{"compound": "La₂InGaO₆", "space_group": "No. 148", "method": "MACE-MPA-0 (machine-learned potential)", "E_form [eV atom⁻¹]": -2.7}
{"compound": "Rb2WOCl5", "space_group": "I4mm", "method": "MS-PBEl", "remark": "doubtful: it includes the strain energy of another functional's geometry", "E_form [eV atom⁻¹]": -1.5}